Simulation summary

Formula	Space group	Case	Method	Remark	²⁷Al Fermi contact coupling A_iso [MHz]	²⁷Al anisotropic hyperfine constant b (A∥ = a + 2b) [MHz]
sapphire (Al2O3)	-	tantalum-for-aluminum substitution, charge +1, spin 1/2, about C1 symmetry, nucleus: Al with 6 O at 1.84 to 1.99 Å, 3.54 Å from the atom with the most spin	PBEsol on HSE06 geometries	the isotropic part lacks core polarization	31.3	1.84
wurtzite AlN	P63mc	Hf on Al's site next to Zr on Al's site, charge 0, spin 1, about Cs symmetry, nucleus: Al with 4 N at 1.85 to 1.89 Å, 3.23 Å from the atom with the most spin, mean of 2 alike	r2SCAN on HSE06 geometries	the ground state is unsure; the isotropic part lacks core polarization	12.3	0.82